First-principles data

PBEsol predicts that Si: the Si(001) surface with 1 N and 1 H added, and 3 Si removed, structure ced2f1 has an energy relative to the initial configuration of -0.42 eV.